Computed values

We ran r2SCAN with spin–orbit coupling on La4N2S3 in #58 and found that its band gap E_g including spin-orbit coupling (r2SCAN) is 1.40 eV.

When Ni9Zn2Sn in P4/mmm is calculated with r2SCAN, the mean Ni Bader volume is 11.4 Å3, the mean Zn Bader volume is 10.5 Å3 and the mean Sn Bader volume is 14.5 Å3.

We ran r2SCAN+U on CoPdO3 in #148 and found that its modulus of rigidity (G) is 69.2 GPa, its elastic modulus is 185 GPa, its Poisson's ratio ν is 0.34, its volumetric mass density is 6.74 g/cm^3, its bulk modulus −V(∂P/∂V) is 188 GPa and its A_U is 0.31.

When Ti4FeRu5 in #123 is calculated with r2SCAN, the modulus of rigidity (G) is 115 GPa, the elastic modulus is 296 GPa, the Poisson's ratio ν is 0.28, the volumetric mass density is 8.80 g/cm^3, the bulk modulus −V(∂P/∂V) is 229 GPa and the A_U is 0.21.

When InTaS2 in #194 is calculated with r2SCAN, the E_form is -1.00 eV atom⁻¹.

We ran r2SCAN+U+rVV10 on LiTlFe2Br8 in #12 and found that its closest Fe–Br contact distance is 2.34 Å, its closest Li–Br contact distance is 2.65 Å and its closest Tl–Br contact distance is 3.31 Å.

We ran r2SCAN+rVV10 on Cs2NaLi3Sb2 in Pm and found that its closest Li–Sb contact distance is 2.77 Å, its shortest Li–Li bond length is 2.85 Å, its closest Na–Sb contact distance is 3.00 Å and its closest Cs–Li contact distance is 3.56 Å.

We ran r2SCAN on MgZr4Ag in #123 and found that its Im ε_inter at ħω = 0.5 eV is 57, its Im ε_inter at ħω = 0.75 eV is 47, its Im ε_inter at ħω = 1 eV is 35, its Im ε_inter at ħω = 1.25 eV is 35, its Im ε_inter at ħω = 1.5 eV is 33 and its Im ε_inter at ħω = 2 eV is 21.